| crystal | space group | system | theory | result |
|---|---|---|---|---|
| YTa3N6 | P21/m, monoclinic | P atom occupying a N lattice site (site 1 of 6), doped with 8.33% phosphorus | PBEsol | computed gap between filled and empty levels 0.000 eV |
| chalcopyrite copper gallium sulfide | - | Te atom occupying a Cu lattice site, 1/8 substitution | DD-RSH-CAM | computed gap between filled and empty levels 1.935 eV; net spin moment of the cell 1 μB; largest spin moment on one atom 0.534 μB |